Computed values

LAK on r2SCAN geometries predicts that an In atom (bonded to 5 O at 2.07 to 2.23 Å) in amorphous In-Ga-Zn oxide (In:Ga:Zn = 3:2:1) (defect-free, quenched sample 1) (remark: such values missed their lab check, which had only other elements; a learned potential made the glass; the sign means little, as η is near 1) has a quadrupole coupling C_Q of ¹¹⁵In of 240 MHz. LAK on r2SCAN geometries predicts that an In atom (neighbours O at 2.15, 2.18, 2.19 and 2.42 Å; H at 1.80 Å; nearest metal In at 3.19 Å; 1.8 Å from the defect) at an O vacancy holding two H (charge +2; as one H on metal and a hydroxyl; the missing O was bonded to 4 In; nearest metals In at 2.0 Å, In at 2.3 Å, In at 2.4 Å, In at 3.0 Å and In at 3.7 Å) in a-In2O3 (remark: such values missed their lab check, which had only other elements; a learned potential made the glass) has a quadrupole coupling C_Q of ¹¹⁵In of -336 MHz and a field-gradient asymmetry η of 0.51. LAK on r2SCAN geometries gives an In atom (bonded to 5 O; 3.95 Å from the defect) at an O vacancy holding two H (charge 0; as two H on metals; the missing O was bonded to 1 In and 3 Zn; nearest metals Zn at 1.9 Å, In at 2.0 Å, Zn at 2.1 Å, Zn at 2.9 Å and Zn at 3.1 Å) in InGaZnO4 (amorphous, low density, 4.75 g/cm³) (remark: such values missed their lab check, which had only other elements; a learned potential made the glass) a quadrupole coupling C_Q of ¹¹⁵In of -139 MHz. r²SCAN gives an In atom (bonded to 5 O at 2.09 to 2.19 Å) in amorphous In-Ga-Zn oxide (In:Ga:Zn = 4:2:3) (defect-free, quenched sample 3) (remark: such values missed their lab check, which had only other elements; a learned potential made the glass) a quadrupole coupling C_Q of ¹¹⁵In of 124 MHz and a field-gradient asymmetry η of 0.85. r2SCAN with semicore states gives an In atom (bonded to 6 O at 2.07 to 2.65 Å) in amorphous ternary oxide containing indium and gallium in a mole ratio of 1 to 1 (pristine structure from quench run 1) (remark: such values missed their lab check, which had only other elements; a learned potential made the glass) a quadrupole coupling C_Q of ¹¹⁵In of 247 MHz. HSE06 on r2SCAN geometries gives an In atom (bonded to 6 O; to 5 O without the defect; 3.64 Å from the defect) at an O vacancy (charge 0; the missing O was bonded to 3 In; nearest metals In at 1.3 Å, In at 1.9 Å, In at 2.5 Å, In at 3.6 Å and In at 3.6 Å) in amorphous InGaZnO_x (In/Ga/Zn molar ratio 10/1/1) (remark: such values missed their lab check, which had only other elements; a learned potential made the glass; includes a lasting rearrangement of the glass) a quadrupole coupling C_Q of ¹¹⁵In of -286 MHz. HSE06 on r2SCAN geometries gives an In atom (bonded to 5 O; to 6 O without the defect; 2.53 Å from the defect) at an O vacancy (charge 0; the missing O was bonded to 3 In and 1 Ga; nearest metals In at 1.3 Å, Ga at 2.0 Å, In at 2.4 Å, In at 2.5 Å and Zn at 3.1 Å) in amorphous InGaZnO_x (In/Ga/Zn molar ratio 1/2/1) (remark: such values missed their lab check, which had only other elements; a learned potential made the glass) a quadrupole coupling C_Q of ¹¹⁵In of 182 MHz. HSE06 on r2SCAN geometries gives an In atom (bonded to 6 O; 2.72 Å from the defect) at interstitial H (charge +1; as a hydroxyl; nearest metals Zn at 2.5 Å, In at 2.7 Å, Ga at 2.8 Å, Ga at 3.0 Å and In at 3.1 Å) in amorphous InGaZnO_x (In/Ga/Zn molar ratio 3/1/2) (remark: such values missed their lab check, which had only other elements; a learned potential made the glass; the structure isn't a minimum in HSE06) a quadrupole coupling C_Q of ¹¹⁵In of 166 MHz. LAK on r2SCAN geometries gives an In atom (bonded to 5 O; 3.95 Å from the defect) at an O vacancy holding one H (charge -1; as H on metal; the missing O was bonded to 3 Ga; nearest metals Ga at 2.1 Å, Ga at 2.2 Å, Ga at 2.3 Å, Ga at 3.1 Å and Ga at 3.7 Å) in amorphous ternary oxide containing indium and gallium in a mole ratio of 1 to 5 (remark: such values missed their lab check, which had only other elements; a learned potential made the glass; metals trap two of the electrons, and in HSE06 such forms are almost never as stable as charge +1; includes a lasting rearrangement of the glass) a quadrupole coupling C_Q of ¹¹⁵In of -192 MHz. r²SCAN gives an In atom (neighbours O at 2.15, 2.15, 2.22, 2.33 and 2.44 Å; H at 1.91 Å; nearest metal Zn at 3.16 Å; 1.91 Å from the defect) at interstitial H (charge -1; as H on metal; nearest metals In at 1.9 Å, In at 2.1 Å, In at 3.6 Å, In at 3.7 Å and In at 3.8 Å) in amorphous ternary oxide containing indium and zinc in a mole ratio of 2 to 1 (remark: such values missed their lab check, which had only other elements; a learned potential made the glass; usually not the lowest form at this charge) a quadrupole coupling C_Q of ¹¹⁵In of 249 MHz and a field-gradient asymmetry η of 0.39. r²SCAN gives an In atom (bonded to 5 O and 1 H; to 6 O without the defect; 1.96 Å from the defect) at an O vacancy holding two H (charge +2; as one H on metal and a hydroxyl; the missing O was bonded to 3 In and 1 Ga; nearest metals In at 2.1 Å, Ga at 2.1 Å, In at 2.4 Å, In at 2.6 Å and In at 3.3 Å) in amorphous ternary oxide containing indium and gallium in a mole ratio of 2 to 1 (remark: such values missed their lab check, which had only other elements; a learned potential made the glass; the sign means little, as η is near 1) a quadrupole coupling C_Q of ¹¹⁵In of 138 MHz and a field-gradient asymmetry η of 0.91. LAK on r2SCAN geometries predicts that an In atom (bonded to 5 O; 3.29 Å from the defect) at interstitial H (charge +1; as a hydroxyl; nearest metals Zn at 2.5 Å, Zn at 2.7 Å, Ga at 2.8 Å, In at 2.8 Å and In at 2.9 Å) in amorphous InGaZnO_x (In/Ga/Zn molar ratio 2/2/1) (remark: such values missed their lab check, which had only other elements; a learned potential made the glass) has a quadrupole coupling C_Q of ¹¹⁵In of 144 MHz. LAK on r2SCAN geometries predicts that an In atom (bonded to 6 O; 3.83 Å from the defect) at an O vacancy (charge +2; the missing O was bonded to 3 In; nearest metals In at 2.1 Å, In at 2.4 Å, In at 2.5 Å, Ga at 3.1 Å and Zn at 3.5 Å) in amorphous InGaZnO_x (In/Ga/Zn molar ratio 5/1/3) (remark: such values missed their lab check, which had only other elements; a learned potential made the glass) has a quadrupole coupling C_Q of ¹¹⁵In of -268 MHz. HSE06 on r2SCAN geometries predicts that an In atom (bonded to 5 O; 3.86 Å from the defect) at interstitial H (charge -1; as H on metal; nearest metals In at 1.9 Å, Zn at 2.0 Å, In at 2.0 Å, Ga at 3.2 Å and In at 3.5 Å) in amorphous In-Ga-Zn oxide (In:Ga:Zn = 4:1:1) (remark: such values missed their lab check, which had only other elements; a learned potential made the glass; usually not the lowest form at this charge) has a quadrupole coupling C_Q of ¹¹⁵In of 113 MHz. LAK on r2SCAN geometries predicts that an In atom (bonded to 5 O at 2.06 to 2.22 Å) in amorphous InGaZnO_x (In/Ga/Zn molar ratio 1/3/2) (pristine structure from quench run 7) (remark: such values missed their lab check, which had only other elements; a learned potential made the glass) has a quadrupole coupling C_Q of ¹¹⁵In of -93 MHz. r²SCAN gives an In atom (neighbours O at 2.08, 2.13, 2.16 and 2.20 Å; H at 1.85 Å; nearest metal Zn at 2.81 Å; 1.85 Å from the defect) at interstitial H (charge -1; as H on metal; nearest metals In at 1.9 Å, Zn at 1.9 Å, Zn at 3.0 Å, In at 3.1 Å and In at 3.3 Å) in amorphous InGaZnO_x (In/Ga/Zn molar ratio 5/1/6) (remark: such values missed their lab check, which had only other elements; a learned potential made the glass; usually not the lowest form at this charge) a quadrupole coupling C_Q of ¹¹⁵In of -181 MHz and a field-gradient asymmetry η of 0.47.